DFT results

| formula | system | theory | remark | result |
|---|---|---|---|---|
| formation of IrHClI(CO)<sub>3</sub> from IrCl(CO)<sub>3</sub> and HI by gas-phase oxidative addition | - | ωB97M-V//ωB97X-D3(BJ) | - | κ<sub>Eckart</sub> (highest TS, 100 °C) 1; κ<sub>Eckart</sub> (highest TS, 200 °C) 1; κ<sub>Eckart</sub> (highest TS, 300 °C) 1; κ<sub>Eckart</sub> (highest TS, 400 °C) 1 |
| the gas-phase protolysis SiH2I2 + CH3C(O)OH → SiHI2OC(CH3)(O) + H2 | - | ωB97M-V//ωB97X-D3(BJ) | - | κ<sub>Eckart</sub> (highest TS, 100 °C) 2.2; κ<sub>Eckart</sub> (highest TS, 200 °C) 1.6; κ<sub>Eckart</sub> (highest TS, 300 °C) 1.4; κ<sub>Eckart</sub> (highest TS, 400 °C) 1.3 |
| the gas-phase reaction MoH2Cp2 + Si(OH)(NH2)3 → MoH2(OSi(NH2)3)Cp + CpH | second reactant: a molecular model of a silanol on nitride; surface modeled: silicon nitride | ωB97M-V//ωB97X-D3(BJ) | another of the model's groups binds in the highest saddle, which may lie too low | κ<sub>Eckart</sub> (highest TS, 100 °C) 3.1 |
| gas-phase abstraction Rh(EtCp)(cod) + CH3 → Rh(cyclo[CH2CH2CHCHCH2CHCHCH])(EtCp) + CH4 | cod: 1,5-cyclooctadiene | ωB97M-V//ωB97X-D3(BJ) | - | κ<sub>Eckart</sub> (highest TS, 100 °C) 5.5; κ<sub>Eckart</sub> (highest TS, 200 °C) 2.8; κ<sub>Eckart</sub> (highest TS, 300 °C) 2; κ<sub>Eckart</sub> (highest TS, 400 °C) 1.6 |
| formation of WHF(CO)<sub>5</sub> from W(CO)<sub>5</sub> and HF by gas-phase oxidative addition | - | ωB97M-V//ωB97X-D3(BJ) | - | κ<sub>Eckart</sub> (highest TS, 100 °C) 2.9; κ<sub>Eckart</sub> (highest TS, 200 °C) 1.9; κ<sub>Eckart</sub> (highest TS, 300 °C) 1.5; κ<sub>Eckart</sub> (highest TS, 400 °C) 1.4 |